Calculations on Sn4Te4SeS (space group P2/m) with vdW-DF2 (remark: doubtful: this method may have relaxed the cell to another structure than the given one) yield a polycrystalline shear modulus in the Voigt-Reuss-Hill approximation of 4.77 GPa and a VRH-averaged elastic modulus E of 13.48 GPa. Calculations on PbSnSi2O8 (space group P2/m, monoclinic) with PET-OMAD-S (machine-learned potential) yield a polycrystalline shear modulus in the Voigt-Reuss-Hill approximation of 112.2 GPa, a VRH-averaged elastic modulus E of 287.0 GPa, a Poisson's ratio (Hill) of 0.279, a longitudinal wave velocity of the polycrystalline aggregate of 7.334 km s⁻¹, a transverse elastic wave velocity in the polycrystal of 4.061 km s⁻¹ and an elastic Debye temperature θD of 617.6 K. With PET-OMat-S (machine-learned potential), we obtain for SnZnHfSc (space group P4mm, tetragonal) a polycrystalline shear modulus in the Voigt-Reuss-Hill approximation of 28.56 GPa, a VRH-averaged elastic modulus E of 76.71 GPa, a second-order elastic constant C11 of 115.2 GPa, a second-order elastic constant C12 of 63.03 GPa, a second-order elastic constant C13 of 67.56 GPa and a second-order elastic constant C33 of 106.6 GPa. Calculations on TlKI2 (space group R3m, rhombohedral) with PET-MAD-S 1.6 (machine-learned potential) yield a polycrystalline shear modulus in the Voigt-Reuss-Hill approximation of 5.51 GPa, a VRH-averaged elastic modulus E of 14.48 GPa, a second-order elastic constant C11 of 16.65 GPa, a second-order elastic constant C12 of 8.94 GPa, a second-order elastic constant C13 of 10.77 GPa and a second-order elastic constant C33 of 24.84 GPa. With PET-OMat-S+D3(BJ) (machine-learned potential), we obtain for Bi3ScSe6 (space group R3m, rhombohedral) a polycrystalline shear modulus in the Voigt-Reuss-Hill approximation of 17.08 GPa, a VRH-averaged elastic modulus E of 44.11 GPa, a second-order elastic constant C11 of 69.64 GPa, a second-order elastic constant C12 of 23.99 GPa, a second-order elastic constant C13 of 23.07 GPa and a second-order elastic constant C33 of 44.69 GPa. With PET-OMAD-S (machine-learned potential), we obtain for Ca6ZrSe8 (space group Fm-3m) a polycrystalline shear modulus in the Voigt-Reuss-Hill approximation of 26.15 GPa, a VRH-averaged elastic modulus E of 65.49 GPa, a second-order elastic constant C11 of 95.33 GPa, a second-order elastic constant C12 of 18.33 GPa, a second-order elastic constant C44 of 20.10 GPa and a Poisson's ratio (Hill) of 0.252. With PET-MAD-S 1.6+D3(BJ) (machine-learned potential), we obtain for Al2SeS (space group R3m, rhombohedral) a polycrystalline shear modulus in the Voigt-Reuss-Hill approximation of 14.56 GPa, a VRH-averaged elastic modulus E of 36.19 GPa, a second-order elastic constant C11 of 108.6 GPa, a second-order elastic constant C12 of 29.71 GPa, a second-order elastic constant C13 of 6.24 GPa and a second-order elastic constant C33 of 12.57 GPa. With MACE-MPA-0 (machine-learned potential), we obtain for InCuY (space group P63/mmc, hexagonal) a polycrystalline shear modulus in the Voigt-Reuss-Hill approximation of 32.40 GPa, a VRH-averaged elastic modulus E of 82.08 GPa, a second-order elastic constant C11 of 122.0 GPa, a second-order elastic constant C12 of 57.61 GPa, a second-order elastic constant C13 of 31.89 GPa and a second-order elastic constant C33 of 70.81 GPa. With MACE-MPA-0 (machine-learned potential), we obtain for CdMgSr10 (space group I4/mmm, tetragonal) a polycrystalline shear modulus in the Voigt-Reuss-Hill approximation of 8.73 GPa, a VRH-averaged elastic modulus E of 21.80 GPa, a second-order elastic constant C11 of 22.41 GPa, a second-order elastic constant C12 of 9.37 GPa, a second-order elastic constant C13 of 11.13 GPa and a second-order elastic constant C33 of 22.50 GPa. Calculations on Li2CsSeCl (space group I4mm, tetragonal) with vdW-DF2 yield a polycrystalline shear modulus in the Voigt-Reuss-Hill approximation of 12.87 GPa, a VRH-averaged elastic modulus E of 32.33 GPa, a second-order elastic constant C11 of 47.76 GPa, a second-order elastic constant C12 of 8.65 GPa and a second-order elastic constant C13 of 14.13 GPa. Calculations on AlTl2LiCl6 (space group Fm-3m, cubic) with SevenNet-0 (machine-learned potential) yield a polycrystalline shear modulus in the Voigt-Reuss-Hill approximation of 10.77 GPa, a VRH-averaged elastic modulus E of 28.35 GPa, a second-order elastic constant C11 of 38.92 GPa, a second-order elastic constant C12 of 19.15 GPa, a second-order elastic constant C44 of 11.40 GPa and a Poisson's ratio (Hill) of 0.316. With PET-OMAD-S (machine-learned potential), we obtain for Cu2HgSiS2Se2 (space group Fmm2, orthorhombic) a polycrystalline shear modulus in the Voigt-Reuss-Hill approximation of 24.11 GPa, a VRH-averaged elastic modulus E of 65.08 GPa, a Poisson's ratio (Hill) of 0.349, a longitudinal wave velocity of the polycrystalline aggregate of 4.201 km s⁻¹, a transverse elastic wave velocity in the polycrystal of 2.022 km s⁻¹ and an elastic Debye temperature θD of 247.9 K.